DFT results

We ran HSE06 hybrid DFT on Al substituting for Cd in CdHgZn2S4 (space group Pm) (1 in 4) and found that its theoretical largest E<sub>g</sub> near the Fermi energy is 1.806 eV and its theoretical E<sub>gap</sub> (HOMO-LUMO) is 0.000 eV.

When the (1 0 1) Ca1 La2 Pt2 surface (space group P4/mbm, #127) (14.4 Å film) is calculated with r2SCAN meta-GGA, the WF is 2.80 eV.

We ran DFT-LDA on Co5 Fe1 (space group P-62m, #189) and found that its N(E) within ~0.2 eV of E<sub>F</sub> is 1.292 states/eV per atom, its spin polarization near E<sub>F</sub> is -23.63 % and its max. atomic spin moment m<sub>s</sub> is 2.358 μ_B.

We ran HSE06 hybrid DFT on Ba5 Sb4 (space group Cmce, #64) and found that its theoretical VBM–CBM gap is 0.81 eV.

We ran HSE06 hybrid DFT on vanadium at the lanthanum position in Cu2 La2 O5 (space group Pbam, #55) (1 in 8) and found that its N(E) within ~0.4 eV of E<sub>F</sub> is 0.186 states/eV per atom.

When the (010) surface of cotunnite-type MnF2 (space group Pnma) (10.5 Å film) is calculated with DFT (PBEsol) (remark: not the ground state), the IP is 5.37 eV.

When indium at the tin position (In<sub>Sn</sub>) in La2 Pt3 Sn1 (space group P6<sub>3</sub>/mmc, #194) (1 in 6) is calculated with r2SCAN meta-GGA, the lattice constant a is 4.546 Å, the length of lattice vector c is 16.28 Å, the doped-site bond distance d<sub>avg</sub>, averaged over the 3 nearest neighbours is 2.620 Å and the volumetric strain based on volume per atom is -0.084 %.

We ran DFT (PBEsol) on Co1 Cu2 Ni1 (space group P2/m, #10) and found that its lattice constant a is 4.298 Å, its cell parameter along the b axis is 2.453 Å, its length of lattice vector c is 4.365 Å and its lattice parameter β (conventional cell) is 109.8 deg.

We ran rVV10 on Sb3 Se8 V1 (space group R-3m, #166) and found that its ΔE<sub>f</sub> is -0.26 eV per atom.

We ran r2SCAN meta-GGA on the (110) surface of V5MnFe4 (space group P4/mmm) (8.0 Å film) (remark: doubtful) and found that its net magnetic moment μ is 0.21 μB per atom.

When a neutral H interstitial in Ba6AgN (space group R-3) (32-atom cell, from the pure elements) is calculated with GAM (remark: doubtful: it includes the strain energy of another functional's geometry), the defect formation enthalpy ΔH<sub>f</sub> is -0.33 eV.

When the (0 0 1) Mg1 Sc1 Zr1 surface (space group P4/nmm, #129) (13.4 Å film) is calculated with DFT (PBEsol), the E<sub>surf</sub> is 1.70 J m⁻².

When a neutral vacancy on the lithium sublattice (V<sub>Li</sub>) in Cl6 Li2 Rb1 Y1 (space group R-3, #148) (40-atom cell) is calculated with r2SCAN meta-GGA, the net spin magnetic moment per cell is 0.999 μ_B and the max. atomic spin moment m<sub>s</sub> is 0.083 μ_B.

We ran r2SCAN meta-GGA on the (1 0 0) As1 Cr2 surface (space group P4/nmm, #129) (10.5 Å film) and found that its net magnetic moment μ is 1.67 μB per atom.

When Rh substituting for Co in IrCo2Ni (space group P4/mmm) (1 in 16) is calculated with SevenNet-0 (machine-learned potential), the substitution energy E<sub>sub</sub> is -0.10 eV.

When a neutral ruthenium-on-nickel antisite defect (Ru<sub>Ni</sub>) in Ir6 Ni1 Ru1 (space group P4/mmm, #123) (32-atom cell) is calculated with DFT (PBEsol), the N(E) within ~0.4 eV of E<sub>F</sub> is 0.981 states/eV per atom.

We ran PET-MAD-S 1.6 (machine-learned potential) on Rb2InBiBr4Cl2 (space group P1) and found that its ΔE<sub>f</sub> is -1.49 eV per atom.

We ran HSE06 hybrid DFT on Ag substituting for Tl in Li2Tl (space group Cmcm) (1 in 12) and found that its N(E) within ~0.4 eV of E<sub>F</sub> is 0.258 states/eV per atom.

When gallium at the calcium position (Ga<sub>Ca</sub>) in PbCl2-type calcium fluoride (1 in 8) is calculated with r2SCAN meta-GGA, the theoretical E<sub>gap</sub> (HOMO-LUMO) is 1.466 eV.

When aluminum at the molybdenum position (Al<sub>Mo</sub>) in A15 trimolybdenum silicide (space group Pm-3n, #223) (1 in 24) is calculated with r2SCAN+D3(BJ)-ATM, the substitution energy E<sub>sub</sub> is 0.83 eV.

When a neutral vacancy on the titanium sublattice (V<sub>Ti</sub>) in As1 N1 Ti2 (space group P6<sub>3</sub>/mmc, #194) (32-atom cell, from the pure elements) is calculated with r2SCAN meta-GGA, the defect formation enthalpy ΔH<sub>f</sub> is 3.47 eV.

We ran BLYP on Al4 Co1 Cu4 Ni1 Pt2 Ta4 (space group I-42m, #121) and found that its theoretical VBM–CBM gap is 0.00 eV.

We ran r2SCAN+D4 on a neutral vacancy on the phosphorus sublattice (V<sub>P</sub>) in Ag3 P1 Se4 (space group P-43n, #218) (32-atom cell) (remark: doubtful: the moment doesn't fit the electron count, so bands are partly filled on this k-mesh) and found that its net spin magnetic moment per cell is 2.407 μ_B and its max. atomic spin moment m<sub>s</sub> is 0.324 μ_B.

When Ga1 In1 Te3 (space group P2<sub>1</sub>/c, #14) is calculated with HSE06 hybrid DFT, the ΔE<sub>f</sub> is -0.40 eV per atom.